Formula; System; Method; Remark; (+1/0) CTL referenced to the VBM of β-Ga2O3 [eV]
interstitial H near the interface of amorphous Al2O3 on β-Ga2O3(-201); host a-Al2O3, depth from interface 1: 5.3 Å, bonded neighbors: 1 O at q = +1, 2 Al at q = -1; TASK; "one site in one model; one charge is only metastable; the same calculation in HSE06 missed its lab check"; 6.23